Simulation summary

Task: estimate the hybrid DFT (HSE06) result for interstitial hydrogen close to the interface of o-HfO$_{2}$(100) with amorphous SiO$_{2}$ (4.0 Å into the orthorhombic HfO2 from interface 2, bonded to 1 O at charge +1, bonded to 3 Hf at charge -2) (remark: one site in one model; its depth differs with its charge; this method missed its lab check).
Answer: isotropic part of the 177Hf hyperfine tensor at the atom with the largest spin, charge state -2 1.2 MHz

Q: What does hybrid DFT (HSE06) give for oxygen vacancy near the a-La$_{2}$O$_{3}$/a-HfO$_{2}$ interface (1.3 Å into the amorphous HfO2 from interface 1, at a site bonded to 3 Hf + 1 La) (remark: one site in one model; this method missed its lab check)?
A: The isotropic part of the 177Hf hyperfine tensor at the atom with the largest spin, charge state +1 is 50.4 MHz.